Simulation summary

At the r2SCAN+rVV10 level, RuCp2 adsorbed on bare Al(111) (coverage 0.91 per nm², intact) (remark: some Bader basins are ill defined) shows a Bader charge on the adsorbate (net, positive for electron loss) of -0.03 e.
At the r2SCAN+rVV10 level, a free-standing (110) slab of polar orthorhombic (Pca21) ZrO₂ with 8 cation layers (polar axis c, with 1 HCl taken up on each face per 37 Å² cell) (remark: not checked against measurements; sensitive to the arrangement of H) shows a magnitude of the vacuum-level offset between the two faces of 0.00 eV and a change in ionization potential relative to the bare film (from the bulk VBM, averaged over both surfaces) of 1.93 eV.
According to HSE06 ΔSCF on r2SCAN+rVV10 geometries, a Si atom (in C3H9Si; bonded to 3 C, and to O of the surface) of reacted SiMe3Cl (split into C3H9Si (on O) and Cl (on Zn)) on bare amorphous InGaZnO4 (coverage 0.86 per nm²) (remark: not checked against measurements; one small patch, and a learned potential made the glass; other products may be lower) has a Si 2p3/2 CLS (ref.: Si bonded to 3 C and 1 Cl in gas-phase TMSCl) of 0.09 eV.
At the HSE06 level, Li and P co-doped wurtzite GaN (12.5% and 12.5% of cation sites, respectively) (stress-free, one quasi-random Ga36Li6P6N48 cell) (remark: not checked against measurements) shows a k_t^2 of 0.2 %.
At the ωB97M-V//ωB97X-D3(BJ) level, gaseous In(NMe3) (name: (trimethylamine)indium) (remark: not checked against measurements; more diffuse functions might bind the anion more; the ion is at best metastable; a dipole-bound anion wouldn't show in this basis) shows an adiabatic electron affinity E_ea of -0.02 eV.
According to rev-vdW-DF2, *OSiO → *SiO + *O on TaSi₂(101̄2) (Si-terminated) (remark: this method missed its lab check) has a reaction barrier measured from the adsorbed reactant of 0.52 eV.
At the r2SCAN+rVV10 level, Hf₀.₅Zr₀.₅O₂ in the tetragonal P42/nmc phase with 3.12% titanium substitution on the cation sublattice (stress-free, one quasi-random Zr16Hf15TiO64 cell) (remark: not checked against measurements) shows a theoretical bandgap (counting any defect levels) of 3.9 eV.
At the r2SCAN+rVV10 level, antipolar orthorhombic (Pbca) HfO2 with Gd on 12.5% of the cation sites, Ce on 6.25% of the cation sites and compensating vacancies on 3.12% of the O sites (stress-free, one quasi-random Hf26Gd4Ce2O62 cell) (remark: not checked against measurements; 4f levels left out) shows a theoretical bandgap (counting any defect levels) of 2.1 eV.
At the RPBE ΔSCF on r2SCAN+rVV10 geometries level, a P atom (bonded to 4 Cu of the surface) of reacted PCl3 (split into P (on Cu) and 3 × Cl (on Cu)) on bare Cu(111) (coverage 1.14 per nm²) (remark: its lab check passed, but had no case like this; other products may be lower) shows a P 2p3/2 binding energy (referenced to the Fermi level, calibrated to one measured line) of 127.90 eV.
According to ωB97M-V//r2SCAN+rVV10, the etch step *OH + *OH → *O + H2O(g) (H2O forming from OH and a neighbouring OH; once the site has reacted with 2 HF) on bare (001) face of tetragonal-phase SrTiO₃, terminated by a TiO₂ plane (1.21 nm² cell) (remark: not checked against measurements; the initial surface may have a lower form) has a reaction energy with the separated products as the final state of 1.38 eV and a ΔE_rxn before desorption of the products of 0.85 eV.
According to LAK on r2SCAN geometries, a Ga atom (neighbours O at 1.85, 1.86 and 1.92 Å; nearest metal Ga at 3.02 Å; 1.77 Å from the defect) with the most spin in its sphere at an O vacancy (charge +1; the missing O was bonded to 2 Ga and 2 Zn; nearest metals Ga at 1.8 Å, Zn at 2.1 Å, Ga at 2.4 Å, Zn at 2.5 Å and Ga at 3.4 Å) in amorphous Ga-Zn-O with Ga:Zn = 2:1 (remark: not checked against measurements; a learned potential made the glass; the isotropic part lacks core polarization; this form is never the stable one in HSE06) has a ⁶⁹Ga Fermi-contact hyperfine constant of 3176 MHz, a ⁶⁹Ga principal HFCC (smallest in magnitude) of 3093 MHz, a gallium-69 principal hyperfine parameter A of intermediate magnitude of 3093 MHz and a ⁶⁹Ga hyperfine principal value (largest in magnitude) of 3341 MHz.
At the PBE0-D3(BJ)//ωB97X-D3(BJ) level, the gas-phase dissociative electron attachment e⁻ + TaCl4(OMe) → TaCl3(OMe)⁻ + Cl (remark: not checked against measurements) shows a thermochemical threshold at 0 K of 2.49 eV.
At the ωB97M-V//ωB97X-D3(BJ) level, the reaction P(NH₂)₂⁺(g) → P(NH₂)(g) + NH₂⁺(g) (remark: not checked against measurements; a ground state's spin is unsure) shows a 0 K dissociation energy of 8.58 eV.
According to rev-vdW-DF2, the O_Si defect 0.3 Å beneath the Ni/Si-terminated (111) surface of NiSi (axes b < a < c, O relaxes off the site) (remark: this method missed its lab check on pure metals) has an E_f(O_Si) referenced to H₂O(g) − H₂(g) and solid Si of 0.37 eV.
According to HSE06 on r2SCAN geometries, a Ga atom (bonded to 5 O; 2.51 Å from the defect) at interstitial H (charge +1; as a hydroxyl; nearest metals Ga at 2.5 Å, Ga at 2.6 Å, Ga at 2.6 Å, In at 2.8 Å and In at 2.9 Å) in amorphous In-Ga oxide (In:Ga = 2:1) (remark: such values missed their lab check; a learned potential made the glass) has a C_Q (e²qQ/h) of ⁷¹Ga of -24.3 MHz.
According to optB86b-vdW on r2SCAN geometries, Ag diffusing by the vacancy mechanism in CoSi₂ (Fm3̄m, no. 225) (on Si's site, paired with a vacancy of Si) (remark: not checked against measurements; a structure wasn't relaxed in its final electronic state; an upper bound; activation energies built on it missed their lab check) has a barrier to long-range 3D migration of 1.44 eV and an energy of the highest solute–vacancy exchange transition state above the lowest-energy solute–vacancy pair of 1.26 eV.